[RPBE on r²SCAN geometries] Sn substituting for Ta in amorphous Ta₄N, site average (remark: not checked against measurements; a learned potential made the glass; other atoms move most in some hops; some hops don't start from their lowest state; some hops differ from the host atom's; only 2 sites gave a value; sites were chosen for an easy hop of the host's atom): activation energy of the vacancy hop relative to Ta's own (barrier difference less binding) = -0.31 eV
[PBEsol on r²SCAN geometries] Sb on Ta's site in amorphous TaB2, mean over sites (remark: not checked against measurements; a learned potential made the glass; only 2 sites gave a value; sites were chosen for an easy hop of the host's atom): activation energy of the vacancy hop relative to Ta's own (barrier difference less binding) = -2.18 eV
[PBEsol on r²SCAN geometries] Pd substituting for Ta in amorphous Ni₅₀Ta₅₀, site average (remark: the same calculation in r2SCAN missed its lab check; a learned potential made the glass; only 2 sites gave a value; sites were chosen for an easy hop of the host's atom): activation energy of the vacancy hop relative to Ta's own (barrier difference less binding) = 0.48 eV
[PBEsol on r²SCAN geometries] Hf substituting for Ta in amorphous Cu₅₀Ta₅₀, site average (remark: the same calculation in r2SCAN missed its lab check; a learned potential made the glass; only 1 site gave a value; sites were chosen for an easy hop of the host's atom): activation energy of the vacancy hop relative to Ta's own (barrier difference less binding) = -1.15 eV
[RPBE on r²SCAN geometries] Cu substituting for Ta in amorphous Ta₅₀Si₂₀N₃₀, site average (remark: not checked against measurements; a learned potential made the glass; some hops end in hardly any well; only 1 site gave a value; sites were chosen for an easy hop of the host's atom): activation energy of the vacancy hop relative to Ta's own (barrier difference less binding) = -0.90 eV
[RPBE on r²SCAN geometries] P substituting for Ta in amorphous Ta₄N, site average (remark: not checked against measurements; a learned potential made the glass; some hops differ from the host atom's; some hops don't start from their lowest state; some hops end in hardly any well; sites were chosen for an easy hop of the host's atom): activation energy of the vacancy hop relative to Ta's own (barrier difference less binding) = 1.25 eV
[PBEsol on r²SCAN geometries] Ag on Ta's site in amorphous TaC, mean over sites (remark: not checked against measurements; a learned potential made the glass; some hops differ from the host atom's; only 1 site gave a value; sites were chosen for an easy hop of the host's atom): activation energy of the vacancy hop relative to Ta's own (barrier difference less binding) = -0.31 eV